Formula; Symmetry; System; Theory; Result
NiSi; Pmmn; +1.5% shear strain between [010] and [100]; SCAN; "electronic DOS in a window of about ±0.2 eV centered on the Fermi energy 0.256 states/eV per atom; mean carrier speed at the Fermi energy 6.076 10⁵ m/s; E(ε) − E(0) 1.044 meV atom⁻¹; τ 2.003 GPa"
NaN3; R-3m; started as R3m; PBEsol; computed E_gap 4.00 eV